Calculated properties

Q: What does r2SCAN+rVV10 shifted to the HSE06 gap give for Ag3TaTe4 (space group No. 215)?
A: The refractive index at long wavelengths is 2.75, the electronic permittivity is 7.57, the refractive index at 589 nm is 3.20, the onset of direct absorption at 1 per μm is 2.49 eV, the theoretical onset above band gap is 0.59 eV and the onset of direct absorption at 10 per μm is 2.63 eV.

Task: estimate the r2SCAN result for LaMgZn2 (space group P63/mmc).
Answer: unscreened plasma energy of free electrons 3.31 eV, least unscreened plasma energy over polarisations 2.49 eV, lowest plasmon 12.18 eV, plasmonic quality −ε1/ε2 at 633 nm 0.26, sunlight absorbed by an opaque piece 39 % and daylight through a 10 nm film 20 %

Q: What does r2SCAN give for ScPd9Zn2 (space group No. 123)?
A: The states at the Fermi level per eV per atom of its element (Sc 3d) is 0.55, the states at the Fermi level per eV per atom of its element (Pd 4d) is 0.98 and the states at the Fermi level per eV per atom of its element (Zn 3d) is 0.017.

Q: What does r2SCAN give for Ca3IrAl3Ge2 (space group No. 189)?
A: The energy of formation is -0.70 eV per atom.